DFT results

According to optB88-vdW on rev-vdW-DF2 geometries, an ordered monolayer of the phosphonic acid C11H25O4P (R-PO(OH)2 → RPO3H* + ½ H2, R = 11-hydroxyundecyl) on (111) face of bare iridium (5.24 molecules/nm², 1 per cell) (remark: not checked against measurements; noisy by about 0.05 eV) has a work function of the uncoated surface of 5.77 eV. According to optB88-vdW on rev-vdW-DF2 geometries, an ordered monolayer of the phosphonic acid C11H26NO3P (R-PO(OH)2 → RPO3H* + ½ H2, R = 11-aminoundecyl) on (111) face of bare platinum (4.28 molecules/nm², 2 per cell) (remark: not checked against measurements; noisy by about 0.05 eV) has a work function of the uncoated surface of 6.00 eV. According to optB88-vdW on rev-vdW-DF2 geometries, an ordered monolayer of the carboxylic acid C12H24O3 (R-COOH → RCOO* + ½ H2, R = 11-hydroxyundecyl) on (111) face of bare silver (5.56 molecules/nm², 2 per cell) (remark: not checked against measurements; noisy by about 0.05 eV) has a work function of the uncoated surface of 4.79 eV. At the optB88-vdW on rev-vdW-DF2 geometries level, an ordered monolayer of the phosphonic acid C11H26NO3P (R-PO(OH)2 → RPO3H* + ½ H2, R = 11-aminoundecyl) on (111) face of bare aluminum (3.63 molecules/nm², 1 per cell) (remark: not checked against measurements; noisy by about 0.05 eV) shows a work function of the uncoated surface of 4.23 eV. At the optB88-vdW on rev-vdW-DF2 geometries level, an ordered monolayer of the thiol C12H23F3S (R-SH → RS* + ½ H2, R = 12,12,12-trifluorododecyl) on pristine TiN(100) (3.74 molecules/nm², 1 per cell) (remark: not checked against measurements; noisy by about 0.05 eV) shows a work function of the uncoated surface of 3.20 eV. According to optB88-vdW on rev-vdW-DF2 geometries, an ordered monolayer of the phosphonic acid C6H7O3P (R-PO(OH)2 → RPO3* + H2, R = phenyl) on (110) face of bare tantalum (3.72 molecules/nm², 2 per cell) (remark: not checked against measurements; noisy by about 0.05 eV) has a work function of the uncoated surface of 4.99 eV.